DFT results

crystal  space group  system  method  remark  local p-channel spin population (PAW-sphere projection) [electrons]
HfO2  Pca21  N on O's site next to Sr on Hf's site, charge 0, spin 1/2, on the O site with 3 Hf at a mean 2.10 Å, about C1 symmetry, nucleus: O with 3 Hf at 2.06 to 2.15 Å, 2.65 Å from the atom with the most spin  HSE06  the electron may be partly the host's own  0.026